Computed values

* ZnAgZr4 (P4/mmm), neutral V_Zr (13-fold site), relative to the pure elements, supercell of 24 atoms: SevenNet-l3i5 (machine-learned potential) defect formation enthalpy ΔHf 2.31 eV
* Mg7Sb (P-6m2), neutral Mg vacancy (site 3 of 3), 48-atom cell, Mg-rich: hybrid DFT (HSE06) (remark: doubtful: it includes the strain energy of another functional's geometry) defect formation enthalpy ΔHf 0.58 eV
* YCrPt6 (P4/mmm), neutral Y-on-Pt antisite (next to 8 Pt and 4 Y), 32-atom cell, from the pure elements: DFT (r2SCAN) defect formation enthalpy ΔHf 0.39 eV
* SnInSr2 (Fm-3m), neutral V_Sn, relative to the pure elements, supercell of 32 atoms: DFT (PBEsol) (remark: doubtful) defect formation enthalpy ΔHf 1.63 eV